Computed values

r2SCAN meta-GGA predicts that Co2GeP (space group Pmn21) has a modulus of rigidity of 118 GPa and an E-modulus of 295 GPa.
r2SCAN meta-GGA predicts that Nb3Au2 (space group I4/mmm) has a modulus of rigidity of 61 GPa and an E-modulus of 166 GPa.
r2SCAN meta-GGA gives Y12Ni6Pb (space group Im-3) a modulus of rigidity of 29 GPa and an E-modulus of 74 GPa.
r2SCAN meta-GGA gives ZrRh3Ge2 (space group P63/mmc) a modulus of rigidity of 76 GPa and an E-modulus of 203 GPa.
r2SCAN meta-GGA gives Zn2GeSiAs4 (space group I-4) a modulus of rigidity of 46 GPa and an E-modulus of 114 GPa.
r2SCAN meta-GGA gives Ruddlesden-Popper Sr3Fe2O6 a modulus of rigidity of 61 GPa and an E-modulus of 155 GPa.
r2SCAN meta-GGA gives orthorhombic CaHfO3 (space group Pnma) a modulus of rigidity of 101 GPa and an E-modulus of 253 GPa.
r2SCAN meta-GGA gives MnCo5Ga6 (space group Immm) a modulus of rigidity of 69 GPa and an E-modulus of 183 GPa.
r2SCAN meta-GGA gives MnFeGa2 (space group P4/mmm) a modulus of rigidity of 65 GPa and an E-modulus of 165 GPa.
r2SCAN+rVV10 gives beta-ZnC2O4 a modulus of rigidity of 40 GPa and an E-modulus of 98 GPa.
r2SCAN+rVV10 predicts that CaBi2O4 (space group C2/m) has a modulus of rigidity of 32 GPa and an E-modulus of 81 GPa.
r2SCAN meta-GGA predicts that orthorhombic Sr2Si has a modulus of rigidity of 19 GPa and an E-modulus of 47 GPa.
r2SCAN meta-GGA gives Zn2SiO4 phase II a modulus of rigidity of 47 GPa and an E-modulus of 127 GPa.
r2SCAN meta-GGA predicts that CuAl2S4 (space group Fd-3m) has a modulus of rigidity of 34 GPa and an E-modulus of 91 GPa.
r2SCAN meta-GGA predicts that Cr2IrAl2B2 (space group Cmmm) has a modulus of rigidity of 175 GPa and an E-modulus of 425 GPa.
r2SCAN meta-GGA gives HfTa3Si2 (space group Fmm2) a modulus of rigidity of 130 GPa and an E-modulus of 322 GPa.